Simulation summary

Formula & System & Method & Remark & Result \\
\hline
V_O–2H complex near the a-Al$_{2}$O$_{3}$/bixbyite In$_{2}$O$_{3}$(001) interface & depth in a-Al$_{2}$O$_{3}$ = 5.2 Å, relative to interface 1 & HSE06 & one site in one model; a nearby site is lower; a lower state of another sort isn't counted; a lower structure may be missing; the passivant doesn't stay bonded at the defect; includes a wider rearrangement of the stack; not checked against measurements & reaction energy of defect passivation against H$_{2}$ molecules, with E$_{F}$ half the band gap below the conduction band edge of bixbyite-structured In$_{2}$O$_{3}$ (negative for an exothermic reaction) -4.08 eV \\
a C dangling bond (backed by three Si) with added H near the interface of SiO2 on the polar faces of 4H-SiC & 0.9 Å into the 4H-SiC from interface 2, the C face, (000-1), of 4H-SiC against SiO2 & r2SCAN & one site in one model; a lower structure may be missing; the same calculation in HSE06 missed its lab check & passivation reaction energy referenced to H$_{2}$ molecules, with the Fermi level at midgap of 4H-SiC (negative = exothermic) -2.08 eV \\
Ga dangling bond (backed by two Sb and one O) with added H near the interface of Al2O3 on Ga-terminated GaSb(001) & 0.0 Å into the GaSb from interface 1, its upper cation-terminated (001) face against Al$_{2}$O$_{3}$ & HISS & one site in one model; a lower structure may be missing; not checked against measurements & passivation energy ΔE$_{pass}$ w.r.t. molecular H$_{2}$ at E$_{F}$ − E$_{VBM}$ = E$_{g}$/2 in GaSb (< 0 if exothermic) -0.56 eV \\
Si dangling bond (Si_3≡Si•) with added H near the Al$_{2}$O$_{3}$/Si(001) interface & 0.6 Å above the lower Si(001)/Al$_{2}$O$_{3}$ interface, in the Si, interface 2 & HISS & one site in one model; a lower structure may be missing; the same calculation in HSE06 missed its lab check & energy of the passivation reaction with respect to free H$_{2}$ molecules, for a Fermi level at the center of the Si bandgap (negative values exothermic) -1.27 eV \\
defect complex of an oxygen vacancy and an added hydrogen atom near the a-SiO$_{2}$/a-InGaZnO$_{4}$ heterointerface (model 2) & depth in a-SiO$_{2}$ = 5.7 Å, relative to interface 1 & HISS & one site in one model; the passivant doesn't stay bonded at the defect; its depth differs with its charge; not checked against measurements & passivation reaction energy referenced to H$_{2}$ molecules, with the Fermi level at mid-gap of amorphous InGaZnO$_{4}$ (negative = exothermic) -1.60 eV \\
As dangling bond (back-bonded to two Ga and one In) with added H near the Al$_{2}$O$_{3}$/In$_{0.5}$Ga$_{0.5}$As(110) interface & d = 1.0 Å from interface 2 into In$_{0.5}$Ga$_{0.5}$As, lower In$_{0.5}$Ga$_{0.5}$As(110)/Al$_{2}$O$_{3}$ interface & HSE06 & one site in one model; a lower structure may be missing; not checked against measurements & passivation energy ΔE$_{pass}$ w.r.t. molecular H$_{2}$ at E$_{F}$ − E$_{VBM}$ = E$_{g}$/2 in In$_{0.5}$Ga$_{0.5}$As (< 0 if exothermic) 0.12 eV \\
V_O with added H near the a-HfO$_{2}$/a-In$_{2}$O$_{3}$ interface & depth in a-HfO$_{2}$ = 1.0 Å, relative to interface 1 & HSE06 & one site in one model; a lower structure may be missing; the passivant doesn't stay bonded at the defect; a nearby site is lower; a lower state of another sort isn't counted; its depth differs with its charge; not checked against measurements & passivation reaction energy referenced to H$_{2}$ molecules, with the Fermi level at mid-gap of amorphous In$_{2}$O$_{3}$ (negative = exothermic) -2.07 eV \\
Ga dangling bond (backed by three As) with added H near the interface of HfO2 on GaAs(110) & d = 0.9 Å from interface 2 into GaAs, lower GaAs(110)/HfO$_{2}$ interface & HISS & one site in one model; a lower structure may be missing; not checked against measurements & passivation energy ΔE$_{pass}$ w.r.t. molecular H$_{2}$ at E$_{F}$ − E$_{VBM}$ = E$_{g}$/2 in GaAs (< 0 if exothermic) -0.38 eV \\
Si dangling bond (backed by two N and one O) with added H near the interface of Si2N2O on Si(001) & depth in a-Si$_{2}$N$_{2}$O = 3.5 Å, relative to interface 1 & HSE06 & one site in one model; a lower structure may be missing; not checked against measurements & energy of the passivation reaction with respect to free H$_{2}$ molecules, for a Fermi level at the center of the Si bandgap (negative values exothermic) -1.81 eV \\
Ge dangling bond (backed by three Ge) with added H near the interface of GeO2 on Ge(001) (model 2) & z = 2.3 Å into Ge, with z = 0 at interface 1 & r2SCAN & one site in one model; a lower structure may be missing; not checked against measurements & energy of the passivation reaction with respect to free H$_{2}$ molecules, for a Fermi level at the center of the Ge bandgap (negative values exothermic) -0.48 eV \\
V_O with added H near the a-HfO$_{2}$/a-InGaZn$_{4}$O$_{7}$ interface & depth in a-InGaZn$_{4}$O$_{7}$ = 2.7 Å, relative to interface 1 & r2SCAN & one site in one model; includes a wider rearrangement of the stack; a lower structure may be missing; the passivant doesn't stay bonded at the defect; not checked against measurements & passivation reaction energy referenced to H$_{2}$ molecules, with the Fermi level at mid-gap of amorphous InGaZn$_{4}$O$_{7}$ (negative = exothermic) -1.29 eV \\
O-deficient site (V_O) with 2 H added, close to the a-HfO$_{2}$/a-InGaZnO$_{4}$ interface & depth in a-InGaZnO$_{4}$ = 0.8 Å, relative to interface 1 & r2SCAN & one site in one model; a nearby site is lower; a lower state of another sort isn't counted; includes a wider rearrangement of the stack; a lower structure may be missing; the passivant doesn't stay bonded at the defect; not checked against measurements & passivation reaction energy referenced to H$_{2}$ molecules, with the Fermi level at mid-gap of amorphous InGaZnO$_{4}$ (negative = exothermic) -3.13 eV \\
Al on In's site with added H near the interface of amorphous Al2O3 on amorphous In3GaZn2O8 & 6.6 Å into the amorphous In3GaZn2O8 from interface 1 & HSE06 & one site in one model; not checked against measurements & passivation reaction energy referenced to H$_{2}$ molecules, with the Fermi level at mid-gap of amorphous In$_{3}$GaZn$_{2}$O$_{8}$ (negative = exothermic) -2.15 eV \\
Al on Zn's site with added H near the interface of amorphous Al2O3 on amorphous InGaZn4O7 & 6.7 Å into the amorphous InGaZn4O7 from interface 1 & HSE06 & one site in one model; not checked against measurements & passivation reaction energy referenced to H$_{2}$ molecules, with the Fermi level at mid-gap of amorphous InGaZn$_{4}$O$_{7}$ (negative = exothermic) -1.59 eV \\
Ga dangling bond (backed by three N) with added H near the interface of SiO2 on the polar faces of Al0.25Ga0.75N & within Al$_{0.25}$Ga$_{0.75}$N at 0.5 Å from interface 1, formed by SiO$_{2}$ and the metal-polar (0001) surface of Al$_{0.25}$Ga$_{0.75}$N & HISS & one site in one model; a lower structure may be missing; the passivant doesn't stay bonded at the defect; the defect moves or rebonds away from this site; not checked against measurements & passivation energy ΔE$_{pass}$ w.r.t. molecular H$_{2}$ at E$_{F}$ − E$_{VBM}$ = E$_{g}$/2 in Al$_{0.25}$Ga$_{0.75}$N (< 0 if exothermic) -0.03 eV \\
an N dangling bond (backed by two Si) with added H near the interface of nitrided SiO2 on Si(001) & 2.0 Å into the amorphous SiO2 from interface 2 & HISS & one site in one model; a lower structure may be missing; the same calculation in HSE06 missed its lab check & energy of the passivation reaction with respect to free H$_{2}$ molecules, for a Fermi level at the center of the Si bandgap (negative values exothermic) -2.31 eV \\